formula & symmetry & case & theory & remark & formation energy [eV per atom] \\
\hline
intermetallic Ta2Ag & #140 & - & LDA & doubtful: it includes the strain energy of another functional's geometry & 0.49 \\
SnSSe & #156 & P3m1 order with 20% unlike pairs & PET-OMat-S+D3(BJ) (machine-learned potential) & - & -0.45 \\
ZrSSe & P3m1 & - & LDA & - & -1.52 \\
SrAl2HfO6 & I-42m & - & MACE-MPA-0 (machine-learned potential) & - & -3.16 \\
Zn3In2O6 & R3m & - & PBEsol & - & -1.50 \\
gadolinium yttrium antimonide GdYSb2 & #166 & - & r2SCAN & doubtful: it includes the strain energy of another functional's geometry & -1.38 \\
double perovskite Pb2ScSbO6 & - & - & PBE & - & -1.81 \\
GeSi4C & #156 & - & PET-OMAD-S (machine-learned potential) & - & 0.31 \\
magnesium zinc oxide MgZn2O3 & #36 & - & r2SCAN+rVV10 & doubtful: it includes the strain energy of another functional's geometry & -2.12 \\
MgSn2CdO4 & Pm & - & PBE & - & -1.30 \\
lithium tantalum niobium oxide Li2TaNbO6 & #83 & - & LDA & doubtful: it includes the strain energy of another functional's geometry & -2.86 \\
Y2Ca2CSb2 & #187 & - & PBE & doubtful: it includes the strain energy of another functional's geometry & -0.48 \\
lithium aluminum manganese selenide LiAlMn4Se8 & #216 & - & SevenNet-l3i5 (machine-learned potential) & not the ground state & -0.60 \\
lanthanum yttrium scandium oxide LaYSc2O6 & #164 & - & PBEsol & - & -3.57 \\
CdZn2Te3 & C2221 & - & r2SCAN & - & -0.56 \\
intermetallic CoNi & #227 & - & r2SCAN+rVV10 & doubtful: it includes the strain energy of another functional's geometry & 0.01 \\